{"compound": "low-cristobalite SiO2(101) (single-silanol coverage: 4.9 nm⁻²)", "system": "band of the Si-O stretch of OH bonded to Si (the higher in wavenumber of 2 such; one mode per cell) at the reacting site after the step O-SiMe3* + SiH(NMe2)3 → O-SiH(NMe2)2* + SiMe3(NMe2) (earlier: SiMe3(NMe2) binds at O-H and loses NMe2 as HNMe2), 1.6 nm² cell", "method": "DFT (PBEsol)", "remark": "not checked against measurements; the product may have lower forms", "infrared intensity (per cell, field normal to the surface) [km/mol]": 48}